First-principles data

A Sc_Zr-v_O pair in monoclinic zirconia (P2₁/c) (charge state 0, total spin 1/2, O site with CN = 3 (avg. O–Zr 2.09 Å), point group ≈ C1) was studied in hybrid DFT (HSE06), where its total oxygen spin population equals 0.30 electrons, its total scandium spin population equals 0.12 electrons and its total zirconium spin population equals 0.57 electrons.
Within hybrid DFT (HSE06), a S_O-S_O pair in wurtzite zinc oxide (P6₃mc) (+1 charge state, S = 1/2, symmetry close to Cs) (remark: this charge is never the stable one) is found to have a total oxygen spin population of 0.18 electrons, a total sulfur spin population of 0.70 electrons and a total zinc spin population of 0.12 electrons.
P on Si's site next to a vacancy of O in ZrSiO4 (I41/amd) (charge 0, spin 1/2, about Cs symmetry) was studied in r²SCAN on HSE06 geometries, where its total oxygen spin population equals 0.22 electrons, its total phosphorus spin population equals 0.10 electrons, its total silicon spin population equals 0.01 electrons and its total zirconium spin population equals 0.66 electrons.
Pd on Ti's site in rutile TiO2 (P42/mnm) (charge +1, spin 1/2, about C1 symmetry) was studied in DD-PBE0 on HSE06 geometries (remark: a lower, rearranged state exists), where its total oxygen spin population equals 0.94 electrons, its total palladium spin population equals 0.12 electrons and its total titanium spin population equals -0.06 electrons.